crystal; case; theory; remark; total electron-impact ionization cross section at 12 eV [Å²]; total electron-impact ionization cross section at 15 eV [Å²]; total electron-impact ionization cross section at 20 eV [Å²]; total electron-impact ionization cross section at 30 eV [Å²]; total electron-impact ionization cross section at 50 eV [Å²]; total electron-impact ionization cross section at 70 eV [Å²]
gaseous WO2I2; name: diiododioxotungsten; binary-encounter-Bethe (BEB) theory on Hartree-Fock orbitals with an ωB97M-V threshold; "not checked against measurements; Hartree-Fock's electronic state may differ from DFT's"; 0.558; 2.57; 6.29; 11.0; 14.5; 15.1
gaseous C2F5I; name: pentafluoroiodoethane; binary-encounter-Bethe (BEB) theory on Hartree-Fock orbitals with an ωB97M-V threshold; not checked against measurements; 0.568; 1.62; 3.18; 6.44; 9.90; 11.2